First-principles data

indium zinc oxide (amorphous, 1 In per 3 Zn), O atom (neighbours Zn at 1.95 Å (which has 4 O), In at 2.09 Å (5 O), In at 2.16 Å (6 O), In at 2.32 Å (6 O)), defect-free, quenched sample 7, 1 eV broadening, energy scale calibrated to ZnO's measured peak by LAK with a full core hole on r2SCAN geometries (remark: not checked against measurements; a learned potential made the glass) → peak cross-section of the O K-edge absorption (1st of 3 peaks) 0.79 Mb, peak cross-section of the O K-edge absorption (2nd of 3 peaks) 0.70 Mb, peak cross-section of the O K-edge absorption (3rd of 3 peaks) 0.80 Mb
a-In–Ga–Zn–O with cation ratio In:Ga:Zn = 4:1:1, mean spectrum of 8 random O atoms, defect-free, quenched sample 7, 1 eV broadening, energy scale calibrated to ZnO's measured peak by LAK with a full core hole on r2SCAN geometries (remark: not checked against measurements; a learned potential made the glass) → peak cross-section of the O K-edge absorption (1st of 2 peaks) 0.90 Mb, peak cross-section of the O K-edge absorption (2nd of 2 peaks) 0.69 Mb
a-In–Ga–Zn–O with cation ratio In:Ga:Zn = 2:3:1, O atom (of a hydroxyl; neighbours Ga at 2.00 Å (which has 4 O), In at 2.28 Å (5 O), Zn at 2.37 Å (5 O); H at 0.974 Å; 0.97 Å from the defect) at interstitial H (charge +1; as a hydroxyl; nearest metals Ga at 2.4 Å, Zn at 2.8 Å, In at 2.8 Å, In at 3.4 Å and In at 3.5 Å), 1 eV broadening, energy scale calibrated to ZnO's measured peak by r2SCAN with a full core hole (remark: not checked against measurements; a learned potential made the glass) → peak cross-section of the O K-edge absorption (the only peak) 1.56 Mb
a-In–Ga–Zn–O with cation ratio In:Ga:Zn = 2:1:2, O atom (neighbours Ga at 1.95 Å (which has 4 O), Ga at 1.99 Å (4 O), Zn at 2.11 Å (5 O), In at 2.33 Å (5 O); 1.64 Å from the defect) at an O vacancy (charge +2; the missing O was bonded to 2 In, 1 Ga and 1 Zn; nearest metals Ga at 1.6 Å, Zn at 1.9 Å, In at 2.5 Å, In at 2.7 Å and In at 3.3 Å), 1 eV broadening, energy scale calibrated to ZnO's measured peak by LAK with a full core hole on r2SCAN geometries (remark: not checked against measurements; a learned potential made the glass; includes a lasting rearrangement of the glass) → peak cross-section of the O K-edge absorption (1st of 3 peaks) 1.17 Mb, peak cross-section of the O K-edge absorption (2nd of 3 peaks) 0.44 Mb, peak cross-section of the O K-edge absorption (3rd of 3 peaks) 0.60 Mb
amorphous In-Ga-Zn oxide (In:Ga:Zn = 1:4:1), O atom (neighbours Ga at 1.89 Å (which has 5 O), Zn at 1.96 Å (4 O), In at 2.07 Å (5 O)), defect-free, quenched sample 3, 1 eV broadening, energy scale calibrated to ZnO's measured peak by r2SCAN with a full core hole (remark: not checked against measurements; a learned potential made the glass) → peak cross-section of the O K-edge absorption (1st of 3 peaks) 1.07 Mb, peak cross-section of the O K-edge absorption (2nd of 3 peaks) 0.60 Mb, peak cross-section of the O K-edge absorption (3rd of 3 peaks) 0.58 Mb
indium gallium oxide (amorphous, 1 In per 1 Ga), O atom (neighbours Ga at 1.83 Å (which has 4 O), Ga at 2.01 Å (6 O), In at 2.11 Å (5 O)), defect-free, quenched sample 5, 1 eV broadening, energy scale calibrated to ZnO's measured peak by r2SCAN with a full core hole (remark: not checked against measurements; a learned potential made the glass) → peak cross-section of the O K-edge absorption (1st of 5 peaks) 0.80 Mb, peak cross-section of the O K-edge absorption (2nd of 5 peaks) 0.83 Mb, peak cross-section of the O K-edge absorption (3rd of 5 peaks) 0.90 Mb, peak cross-section of the O K-edge absorption (4th of 5 peaks) 0.72 Mb, peak cross-section of the O K-edge absorption (5th of 5 peaks) 0.52 Mb
indium zinc oxide (amorphous, 1 In per 1 Zn), O atom (neighbours In at 2.05 Å (which has 5 O), Zn at 2.16 Å (5 O), In at 2.18 Å (6 O), In at 2.22 Å (6 O)), defect-free, quenched sample 6, 1 eV broadening, energy scale calibrated to ZnO's measured peak by r2SCAN with a full core hole (remark: not checked against measurements; a learned potential made the glass) → peak cross-section of the O K-edge absorption (1st of 4 peaks) 0.96 Mb, peak cross-section of the O K-edge absorption (2nd of 4 peaks) 0.81 Mb, peak cross-section of the O K-edge absorption (3rd of 4 peaks) 0.58 Mb, peak cross-section of the O K-edge absorption (4th of 4 peaks) 0.39 Mb
low-density amorphous structure of InGaZnO4 at 5.53 grams per cubic centimetre, O atom (neighbours Ga at 1.82 Å (which has 4 O), Ga at 1.83 Å (4 O), In at 2.10 Å (5 O)), defect-free, quenched sample 8, 1 eV broadening, energy scale calibrated to ZnO's measured peak by r2SCAN with a full core hole (remark: not checked against measurements; a learned potential made the glass) → peak cross-section of the O K-edge absorption (1st of 2 peaks) 0.78 Mb, peak cross-section of the O K-edge absorption (2nd of 2 peaks) 1.23 Mb
indium zinc oxide (amorphous, 2 In per 1 Zn), mean spectrum of 8 random O atoms, defect-free, quenched sample 3, 1 eV broadening, energy scale calibrated to ZnO's measured peak by r2SCAN with half a core hole (remark: not checked against measurements; a learned potential made the glass) → peak cross-section of the O K-edge absorption (1st of 3 peaks) 1.01 Mb, peak cross-section of the O K-edge absorption (2nd of 3 peaks) 0.83 Mb, peak cross-section of the O K-edge absorption (3rd of 3 peaks) 0.76 Mb
a-In–Ga–Zn–O with cation ratio In:Ga:Zn = 1:3:2, O atom (neighbours Zn at 1.99 Å (which has 4 O), Zn at 2.03 Å (4 O), Zn at 2.05 Å (4 O), In at 2.11 Å (5 O)), defect-free, quenched sample 5, 1 eV broadening, energy scale calibrated to ZnO's measured peak by r2SCAN with a full core hole (remark: not checked against measurements; a learned potential made the glass) → peak cross-section of the O K-edge absorption (1st of 3 peaks) 0.92 Mb, peak cross-section of the O K-edge absorption (2nd of 3 peaks) 0.93 Mb, peak cross-section of the O K-edge absorption (3rd of 3 peaks) 0.42 Mb
amorphous In-Ga oxide (In:Ga = 2:1), O atom (neighbours Ga at 1.88 Å (which has 5 O), Ga at 2.04 Å (5 O), In at 2.15 Å (6 O); 2.49 Å from the defect) at an O vacancy (charge 0; the missing O was bonded to 1 In and 2 Ga; nearest metals Ga at 2.0 Å, In at 2.1 Å, Ga at 2.3 Å, In at 2.4 Å and In at 3.2 Å), 1 eV broadening, energy scale calibrated to ZnO's measured peak by LAK with a full core hole on r2SCAN geometries (remark: not checked against measurements; a learned potential made the glass) → peak cross-section of the O K-edge absorption (1st of 3 peaks) 1.07 Mb, peak cross-section of the O K-edge absorption (2nd of 3 peaks) 0.71 Mb, peak cross-section of the O K-edge absorption (3rd of 3 peaks) 0.83 Mb
gallium zinc oxide (amorphous, 1 Ga per 5 Zn), O atom (neighbours Zn at 1.94 Å (which has 4 O), Zn at 1.95 Å (4 O), Zn at 2.00 Å (4 O), Zn at 2.16 Å (5 O)), defect-free, quenched sample 7, 1 eV broadening, energy scale calibrated to ZnO's measured peak by r2SCAN with a full core hole (remark: not checked against measurements; a learned potential made the glass) → peak cross-section of the O K-edge absorption (1st of 2 peaks) 1.11 Mb, peak cross-section of the O K-edge absorption (2nd of 2 peaks) 0.46 Mb